PBEsol gives the (11-20) surface of MnNiTe2 [R-3m] (3.8 Å thick layer) (remark: doubtful) a surface energy of 0.57 J/m2. MACE-MPA-0 (machine-learned potential) predicts that S substituting for As in wurtzite BAs [P63mc] (under -2% of biaxial strain in the (0001) plane, 1 in 18) has a substitution energy of 0.07 eV.